Simulation summary

When ordered In0.6Ga0.2Al0.2N (space group R3m, No. 160) is calculated with PET-OMAD-S (machine-learned potential), the ΔE_f is -0.34 eV/atom.
When Sc3SiTe2 (space group Immm, No. 71) is calculated with rev-vdW-DF2 (remark: without LO-TO splitting), the highest Γ-point phonon frequency is 336 cm⁻¹.
We ran PET-OMat-S (machine-learned potential) on HfTi2C2 (space group Immm, No. 71) and found that its mean atomic volume is 13.3 Å3/atom.
We ran evGW@r²SCAN on FePTe (space group P21/c) and found that its calculated VBM–CBM gap is 1.25 eV.
We ran GGA-PBEsol on Nb3TiCN2 (space group Imm2, No. 44) and found that its ΔE_f is -1.07 eV/atom.
We ran r²SCAN on CuNi4Al5 (space group P4/mmm, No. 123) and found that its bulk resistivity at room temperature is 6.7 μΩ cm.
When Ga2AlPAs2 (space group P3m1, No. 156) (+0.75% biaxial strain in the (0001) plane) is calculated with r²SCAN, the a is 3.989 Å, the unit cell dimension c is 9.665 Å, the density is 4.329 g cm⁻³, the average nearest-neighbour interatomic distance is 2.418 Å, the minimum first-shell coordination distance d_min of Ga is 2.374 Å and the d_max from Ga to its first coordination shell is 2.449 Å.
When CaAgAsO4 (space group I-4, No. 82) is calculated with vdW-DF-cx (remark: doubtful: it relaxed to a cell whose proportions differ from the given one's by over 8%), the electron band mass is 0.49 m_0.
We ran r²SCAN on LuCuCd (space group P63/mmc) (remark: without LO-TO splitting) and found that its highest Γ-point phonon frequency is 184 cm⁻¹.
When IrSb (space group P6_3/mmc, No. 194) (+3.6% uniaxial strain along [1-100]) is calculated with LDA, the lowest ω_opt(Γ) (< 0 if imaginary) is 27.50 cm⁻¹.
We ran HSE on In2PTe (space group P4/mmm, No. 123) and found that its average DOS within approximately ±0.4 eV of the Fermi level is 0.216 states/eV per atom.
We ran rigid-ion Morse (force field) on monocalcium aluminate (space group P2_1/m, No. 11) (-1.6% biaxial strain in the (001) plane) and found that its lowest ω_opt(Γ) (< 0 if imaginary) is 183.5 cm⁻¹.